Cu3Au-type Mn3Ge, -2.4% uniaxial deformation along [001] / HSE06 (remark: doubtful) / lowest q = 0 optical phonon frequency ν_opt (minus sign if imaginary) 147.2 cm-1
ordered In0.5Ga0.5N (Pmc21, orthorhombic) / PBEsol / lowest q = 0 optical phonon frequency ν_opt (minus sign if imaginary) 88.41 cm-1 / average κ_L at room temperature 70.55 W/m·K / κ_l,avg (300 K, no isotope scattering) 74.25 W/m·K
Na2AlGaS4 (I-42m), on the lattice of Na2AlGaSe4 / PBEsol / lowest q = 0 optical phonon frequency ν_opt (minus sign if imaginary) -39.00 cm-1 / one-third of the trace of the high-frequency dielectric tensor 4.788 / isotropically averaged refractive index n(λ → ∞) 2.188 / optical birefringence (extraordinary minus ordinary) 0.234
GeSb2Se4 (R-3m), at 1.5 GPa / LDA / lowest q = 0 optical phonon frequency ν_opt (minus sign if imaginary) 47.71 cm-1